Computed values

ordered Si0.25Ge0.75C (space group Cm, No. 8), neutral V_C defect (site 4 of 4), relative to the pure elements, supercell of 32 atoms | r²SCAN | E_form 3.05 eV
Sc8C2O (space group C2/m) | GGA-PBEsol | atomic volume 17.5 A^3/atom
Zr6GeBi2 (space group P-62m) | HISS | computed VBM–CBM gap 0.00 eV
W (space group Im-3m), Y substituting for W, 1 in 32 | HSE | electronic density of states near the Fermi level (within about 0.4 eV) 0.315 states/eV per atom
EuHg (space group Pm-3m, No. 221) | GGA-PBEsol | total magnetic moment per atom 3.49 μB per atom
Fe9O10 (space group P-1), neutral O vacancy (site 4 of 5), 38-atom cell, Fe-rich | LDA (remark: not the ground state; doubtful: it includes the strain energy of another functional's geometry) | E_form 1.19 eV
MgLa2Y (100) (space group I-4m2, No. 119), 12.3-Å-thick slab | HISS | electronic density of states near the Fermi level (within about 0.2 eV) 1.059 states/eV per atom
Cs2CdGeO4 (space group I-4, No. 82) | r²SCAN | atomic volume 19.7 A^3/atom
Ba3SnN (space group P63/mmc) | GGA-PBEsol | electronic density of states near the Fermi level (within about 0.4 eV) 0.807 states/eV per atom
UPtGa5 (space group P4/mmm, No. 123) | HSE (remark: not the ground state) | electronic density of states near the Fermi level (within about 0.4 eV) 0.311 states/eV per atom
TiGeO4 (space group Cmmm, No. 65), neutral Ti_Ge defect, cell size N_atoms = 24 | HSE | computed maximum gap around the Fermi energy 3.054 eV | computed energy gap between occupied and unoccupied states 3.054 eV
Ba6IrPt (space group R-3, No. 148) | optB88-vdW | computed VBM–CBM gap 0.00 eV
Ba2AuAs (space group Fm-3m, No. 225) | r²SCAN+D4 | computed VBM–CBM gap 0.83 eV
MgYIr4 (space group F-43m, No. 216), neutral Y_Ir defect, relative to the pure elements, supercell of 24 atoms | GGA-PBEsol | E_form 0.95 eV
ordered KNi2Te0.5Se1.5 (space group Amm2, No. 38) | HISS (remark: doubtful: it relaxed to a cell whose proportions differ from the given one's by over 8%) | atomic volume 22.0 A^3/atom
SnSb3Te6 (space group Cm, No. 8), atomically thin sheet, layer count 1 | r²SCAN+SOC (remark: doubtful: it includes the strain energy of another functional's geometry) | formation energy per atom -0.11 eV per atom
TiMo2Pt (space group P42/mmc, No. 131), neutral V_Ti defect, cell size N_atoms = 32 | GGA-PBEsol | electronic density of states near the Fermi level (within about 0.4 eV) 1.089 states/eV per atom
Ti2FeIr2CuAl2 (space group P-4m2, No. 115), neutral V_Ti defect, cell size N_atoms = 32 | HSE | electronic density of states near the Fermi level (within about 0.4 eV) 0.248 states/eV per atom
BaCaSnP2 (space group Cmc21, No. 36) | r²SCAN | atomic volume 28.5 A^3/atom
Cs2SiS3 (space group C2/m, No. 12), neutral S_Si defect, cell size N_atoms = 36 | HSE | computed maximum gap around the Fermi energy 2.145 eV | computed energy gap between occupied and unoccupied states 1.423 eV
ordered NbAs0.5P0.5 (space group P1, No. 1), Mo_Nb defect (site 1 of 4), substituted fraction x = 1/12 | r²SCAN | lattice parameter a 3.383 Å | b 6.251 Å | lattice parameter c 6.798 Å | mean dopant–neighbour distance over the 6 closest atoms 2.551 Å | change in average atomic volume -0.890 %
La2Co2Pb3GeSi2 (space group C2) | r²SCAN | formation energy per atom -0.33 eV per atom
TiIrSi (space group Pnma, No. 62) | TASK | electronic density of states near the Fermi level (within about 0.4 eV) 0.580 states/eV per atom
Na5InS4 (space group P21/m, No. 11), Al_In defect, substituted fraction x = 1/4 | HSE | computed maximum gap around the Fermi energy 3.227 eV | computed energy gap between occupied and unoccupied states 3.227 eV